First-principles data

| compound | space group | system | theory | remark | substitution energy [eV] |
|---|---|---|---|---|---|
| rhombohedral HfSrSb2 | R-3m, no. 166 | Si at the Sb position, 1 in 14 | SevenNet-0 (machine-learned potential) | - | 0.93 |
| C15 Au2Na | - | Hf at the Na position, 1 in 8 | optB86b-vdW | doubtful: it includes the strain energy of another functional's geometry | 1.47 |
| cubic copper tantalum selenide (Cu3TaSe4) | P-43m, no. 215 | Sb at the Se position, 1 in 16 | MACE-MPA-0 (machine-learned potential) | - | 1.75 |
| cubic ZrHf3N4 | Pm-3m, no. 221 | S at the N position (next to 4 Hf and 2 Zr), 1 in 16 | r2SCAN | doubtful | 2.96 |
| rhombohedral Ga2Li3 | R-3m, no. 166 | Al at the Ga position, 1 in 14 | PBE | doubtful: it includes the strain energy of another functional's geometry | 0.33 |
| C16 NiZr2 | I4/mcm, no. 140 | Au at the Ni position, 1 in 8 | PBEsol | doubtful: it includes the strain energy of another functional's geometry | -0.05 |
| rhombohedral silicon carbide (SiC) | R3m, no. 160 | P at the Si position, under -1% of biaxial strain in the (111) plane, 1 in 16 | PBE+D3(BJ) | doubtful: it includes the strain energy of another functional's geometry | 1.79 |
| CdMnSe2 | Cm | S substituting for Se (next to 3 Cd and 1 Mn), 1 in 16 | PBEsol | - | -0.26 |
| rock-salt cadmium sulphide | Fm-3m, no. 225 | Hg at the Cd position, 1 in 16 | LDA | doubtful: it includes the strain energy of another functional's geometry | 0.93 |
| β-Si3N4 | P63/m | Sb substituting for Si, 1 in 18 | PBEsol | - | 6.81 |
| monoclinic Ge2HfN4 | Cc, no. 9 | C at the N position (site 4 of 4), 1 in 16 | MACE-MPA-0 (machine-learned potential) | - | 1.72 |
| orthorhombic Ti3ZrSi8 | Amm2, no. 38 | As at the Si position (next to 2 Si, 4 Ti and 2 Zr), 1 in 24 | r2SCAN | - | 0.30 |